Simulation summary

According to DFT (PBEsol), Sn5SiO12 [Cm] (remark: doubtful: the cell and its end members may not have kept one structure) has an energy of mixing from SiO2 and SnO2 in the Ibam structure of 50.22 meV/atom.